{"formula": "Ba3Pt2Sn3", "sg": "Cmcm", "xc": "r2SCAN meta-GGA", "Pt-site Vzz [×10²¹ V/m²]": 22.2, "electric field gradient asymmetry η at the platinum nucleus": 0.42}
{"formula": "trigonal Th2CH", "sg": "P3m1, trigonal", "xc": "r2SCAN meta-GGA", "ΔEf [eV per atom]": -0.5}
{"formula": "NpNBr", "sg": "P4/nmm", "xc": "r²SCAN+rVV10", "average volume per atom [Å3/atom]": 20}
{"formula": "orthorhombic SrPd4Pt", "sg": "Cmmm, orthorhombic", "xc": "r2SCAN meta-GGA", "Pt-site Vzz [×10²¹ V/m²]": 8.17, "electric field gradient asymmetry η at the platinum nucleus": 0.78}
{"formula": "Ba2MnF6", "sg": "I4/mmm", "xc": "r²SCAN + spin-orbit coupling", "orbital contribution to the Mn magnetic moment with spins oriented along the c axis [Bohr magnetons]": 0.002, "orbital magnetic moment of manganese with spins along [110] [Bohr magnetons]": 0.002}
{"formula": "BaO(100) [Fm-3m]/Si3N4(10-10) [P6_3/m]", "xc": "r²SCAN+rVV10 with HSE06 band edges", "remark": "this method missed its lab check", "VBO (BaO − Si3N4) [eV]": -0.28, "CBO (BaO − Si3N4) [eV]": -2.84}
{"formula": "orthorhombic Li2La2Si3", "sg": "Cmcm, orthorhombic", "case": "n-type conduction", "xc": "r²SCAN + spin-orbit coupling", "remark": "The undoped crystal's own electrons and holes change the coefficient by 10 μV/K or more up to 10²⁰ per cm³ at 300 K, up to 10²¹ at 600 K and up to 10²¹ at 900 K, and the second set's often at heavier doping and lower temperature too. Those values hang on the overlap, and on giving electrons and holes the same relaxation time. r2SCAN can close a real gap", "(PF/τ)_max (300 K) [×10¹⁰ W/(m K² s)]": 6.7}
{"formula": "hexagonal Y2MnCo3", "sg": "P6_3/mmc, hexagonal", "xc": "r²SCAN + spin-orbit coupling", "orbital contribution to the Y magnetic moment with spins oriented along the c axis [Bohr magnetons]": -0.010, "orbital contribution to the Mn magnetic moment with spins oriented along the c axis [Bohr magnetons]": -0.005, "orbital moment of Y for a-axis magnetisation [Bohr magnetons]": -0.013, "orbital moment of Mn for a-axis magnetisation [Bohr magnetons]": 0.015}